Calculated properties

MS0 gives ordered NaBr0.5I0.5 (#74) a calculated E_g of 4.5 eV.